r2SCAN+rVV10 on rescaled r2SCAN geometries predicts that interstitial Br in TiSi in Pnma (most stable site, Br taken from Br2 gas) (remark: not checked against measurements; the lowest interstitial has a host atom off its site, which may take a high barrier to reach; in the undisturbed crystal it would dissolve less, bind to vacancies more strongly and perhaps move faster; the small cell strains the interstitial, raising its energy) has a solution energy E_sol excluding zero-point energy of 6.38 eV and a heat of solution with the ZPE correction calculated in r2SCAN of 6.41 eV.

r2SCAN meta-GGA predicts that an extra Mo atom in hydrogenated amorphous silicon nitride (SiN:H) with 20% H (charge 0, mean over cells' lowest sites) (remark: not checked against measurements; the glass is a bond-switching model; the glass settled further in some cells) has a heat of solution relative to bulk Mo of 2.45 eV and a solution energy (atomic Mo reference) of -3.16 eV.

r2SCAN+rVV10 on rescaled r2SCAN geometries predicts that Cl at a vacancy trap on the Hf sublattice of HfB2 (hafnium diboride) in P6/mmm, No. 191 (Cl next to 4 B and 2 Hf, including the vacancy's formation, Cl taken from Cl2 gas, removed Hf referred to the pure element) (remark: not checked against measurements) has a solution energy E_sol excluding zero-point energy of 9.34 eV and a heat of solution with the ZPE correction calculated in r2SCAN of 9.38 eV.

HSE06 on r2SCAN geometries gives an interstitial Pt in organosilicate glass (SiCOH) with CH2 making up a quarter of the inter-silicon bridges (charge +1, Fermi level at mid-gap, mean over cells' lowest sites) (remark: not checked against measurements; the glass is a bond-switching model) a solution energy (atomic Pt reference) of -0.84 eV.